Calculated properties

According to r2SCAN-D4//ωB97X-D3(BJ), the reactant complex of the gas-phase abstraction Ru(C2H5)Cp(CO)2 + NH2 → Ru(C2H4)Cp(CO)2 + NH3 (doublet) (remark: not checked against measurements) has a relative enthalpy at 298 K (vs. separated reactants) of -9.4 kJ/mol.
According to ωB97M-V//ωB97X-D3(BJ), the reactant complex of the gas-phase oxidative addition PtCl2(CO) + H2O → PtH(OH)Cl2(CO) (singlet) (remark: not checked against measurements) has a relative enthalpy at 298 K (vs. separated reactants) of -138.5 kJ/mol.
At the r2SCAN-D4//ωB97X-D3(BJ) level, the post-reaction complex for the gas-phase silyl transfer AlCl3 + SiH4 → Al(SiH3)Cl2 + HCl (total electron spin 0) (remark: not checked against measurements) shows a relative enthalpy at 298 K (vs. separated reactants) of 111.1 kJ/mol.
According to PBE0-D3(BJ)//ωB97X-D3(BJ), the reactant complex of the gas-phase protolysis Pt(acac)2 + CH3OH → Pt(CH3O)(acac) + Hacac (singlet; Hacac: acetylacetone (enol), acac: acetylacetonate) (remark: not checked against measurements) has a relative enthalpy at 298 K (vs. separated reactants) of -28.2 kJ/mol.
According to ωB97M-V//ωB97X-D3(BJ), the post-reaction complex for the gas-phase ligand metathesis WOCl4 + Zn(C2H5)2 → WO(C2H5)Cl3 + Zn(C2H5)Cl (total electron spin 0) (remark: not checked against measurements) has a relative enthalpy at 298 K (vs. separated reactants) of -136.9 kJ/mol.
According to PBE0-D3(BJ)//ωB97X-D3(BJ) (ωB97X-V for some structures), the reactant complex of the gas-phase oxidative addition Ru(cymene) + SiH2Cl2 → Ru(SiH2Cl)(cymene)Cl (triplet; cymene: p-cymene) (remark: not checked against measurements) has a relative enthalpy at 298 K (vs. separated reactants) of -20.3 kJ/mol.
According to PBE0-D3(BJ)//ωB97X-D3(BJ), the product complex of the gas-phase ligand exchange Pt(CH3)2(cod) + AlH3 → PtH(CH3)(cod) + AlH2(CH3) (singlet; cod: 1,5-cyclooctadiene) (remark: not checked against measurements) has a relative enthalpy at 298 K (vs. separated reactants) of -153.0 kJ/mol.
According to PW6B95-D3(BJ)//ωB97X-D3(BJ), an intermediate of the gas-phase ligand exchange Nb((CH3)3CN)(N(CH3)2)3 + SiH2Cl2 → Nb((CH3)3CN)(N(CH3)2)2Cl + SiH2ClN(CH3)2 (2S+1 = 1, bonds present: old and new, off-path structure) (remark: not checked against measurements) has a relative enthalpy at 298 K (vs. separated reactants) of -46.4 kJ/mol.
According to r2SCAN-D4//ωB97X-D3(BJ), the product complex of the gas-phase ligand exchange Ga(C2H5)3 + Al(CH3)3 → Ga(C2H5)2(CH3) + Al(C2H5)(CH3)2 (singlet) (remark: not checked against measurements) has a relative enthalpy at 298 K (vs. separated reactants) of -69.0 kJ/mol.
According to r2SCAN-D4//ωB97X-D3(BJ), an intermediate of the gas-phase ligand exchange WF6 + Al(N(CH3)2)3 → W(N(CH3)2)F5 + Al(N(CH3)2)2F (spin multiplicity 1, containing both the breaking and the forming bonds) (remark: not checked against measurements) has a relative enthalpy at 298 K (vs. separated reactants) of -119.3 kJ/mol.
According to PBE0-D3(BJ)//ωB97X-D3(BJ), the encounter complex for gas-phase conversion of InCl3 and Zn(C2H5)2 into In(C2H5)Cl2 and Zn(C2H5)Cl by ligand exchange (total electron spin 0) (remark: not checked against measurements) has a relative enthalpy at 298 K (vs. separated reactants) of -35.0 kJ/mol.
According to PBE0-D3(BJ)//ωB97X-D3(BJ), the product complex of the gas-phase protolysis MoF6 + N2H4 → Mo(NH2NH)F5 + HF (singlet) (remark: not checked against measurements) has a relative enthalpy at 298 K (vs. separated reactants) of -78.7 kJ/mol.
At the r2SCAN-D4//ωB97X-D3(BJ) level, the reactant complex (RC) for CH3CH2OH + Si(NH2)(OSiH3)3 → NH3 + Si(OSiH3)3(OCH2CH3) in the gas phase (singlet; second reactant: a molecular model of an amino group on oxide; surface modeled: silicon oxynitride) (remark: not checked against measurements) shows a relative enthalpy at 298 K (vs. separated reactants) of -32.5 kJ/mol.
According to ωB97M-V//ωB97X-D3(BJ), the reactant complex (RC) of the silylation CuI(g) + SiH4(g) → Cu(SiH3)(g) + HI(g) (total electron spin 0) (remark: not checked against measurements) has a relative enthalpy at 298 K (vs. separated reactants) of -73.9 kJ/mol.
According to r2SCAN-D4//ωB97X-D3(BJ), the reactant complex of the gas-phase reaction CoCp(CO) + Si(OH)(CH3)(OSiH3)2 → CoH(OSi(CH3)(OSiH3)2)Cp(CO) (triplet; second reactant: a molecular model of a silanol beside a methyl; surface modeled: a low-k organosilicate) (remark: not checked against measurements) has a relative enthalpy at 298 K (vs. separated reactants) of -44.2 kJ/mol.
At the ωB97M-V//ωB97X-D3(BJ) level, the product complex of the gas-phase reaction Hf(CH3)2Cp2 + SiH(OSiH3)3 → HfH(CH3)2Cp + Si(OSiH3)3(cyclo[CHCHCHCHCH]) (singlet; second reactant: a molecular model of a hydride; surface modeled: silica) (remark: not checked against measurements) shows a relative enthalpy at 298 K (vs. separated reactants) of 111.2 kJ/mol.